DFT results

DFT-r2SCAN gives orthorhombic Mn1 P1 Ru1 [Pnma] an atomic volume of 13.5 Å3/atom. DFT-r2SCAN gives hexagonal Tl1 Y3 [P6₃/mmc] an atomic volume of 29.1 Å3/atom. DFT-r2SCAN predicts that Pb8Te [R-3m] has an atomic volume of 31.2 Å3/atom. rev-vdW-DF2 gives InGaTe [P3m1] an atomic volume of 28.4 Å3/atom. DFT-r2SCAN predicts that monoclinic ordered Ga₀.₇₅Al₀.₂₅N [Cm] has an atomic volume of 11.2 Å3/atom. DFT-r2SCAN gives HfRhGa [P-62m] an atomic volume of 16.5 Å3/atom. DFT-r2SCAN gives rhombohedral C3 N1 Ti4 [R3̄m] an atomic volume of 10.0 Å3/atom. DFT-r2SCAN predicts that orthorhombic Ba1 P16 Pt16 Y15 [Fmm2] has an atomic volume of 19.3 Å3/atom. r²SCANh predicts that rhombohedral Nb1 O12 P3 Sn1 [R3] (NSP calculation) has an atomic volume of 14.1 Å3/atom. DFT-r2SCAN predicts that Pt2AuIn4 [R-3m] has an atomic volume of 21.7 Å3/atom. DFT-r2SCAN predicts that stannite Cu₂BeSnS₄ has an atomic volume of 18.3 Å3/atom. DFT-r2SCAN gives triclinic P2 Pt1 Si3 [P1] an atomic volume of 17.1 Å3/atom. DFT-r2SCAN predicts that monoclinic Ba1 Pd2 Sb1 Sn1 [P2₁/m] has an atomic volume of 24.4 Å3/atom. r²SCAN+rVV10 gives tetragonal Be1 Se3 Zn2 [I4̄m2] an atomic volume of 20.6 Å3/atom. DFT-r2SCAN gives double perovskite Nd₂MgTiO₆ an atomic volume of 11.9 Å3/atom. DFT-r2SCAN gives hexagonal Cd3 Li1 [P6₃/mmc] an atomic volume of 19.6 Å3/atom. r²SCAN+rVV10 predicts that orthorhombic F8 Na5 Tl1 [Immm] has an atomic volume of 14.5 Å3/atom. DFT-r2SCAN gives orthorhombic Ga1 N1 O1 Zn1 [Pmc2₁] an atomic volume of 11.7 Å3/atom. r²SCAN+rVV10 predicts that Mg2SnGeN4 [Pc] has an atomic volume of 12.7 Å3/atom. DFT-r2SCAN gives monoclinic O6 Ru1 Sr2 Ti1 [C2/m] an atomic volume of 12.0 Å3/atom. r²SCAN+U predicts that rhombohedral F6 Mn1 Ni1 [R3̄] has an atomic volume of 11.5 Å3/atom. r²SCANh gives Bi3GaTa12O36 [Cm] (no spin) an atomic volume of 13.2 Å3/atom. DFT-r2SCAN gives tetragonal Sn1 V7 [I4/mmm] an atomic volume of 14.5 Å3/atom. DFT-r2SCAN gives orthorhombic Al7 O48 Sb1 Ta16 [Fmmm] (NSP calculation) an atomic volume of 10.9 Å3/atom.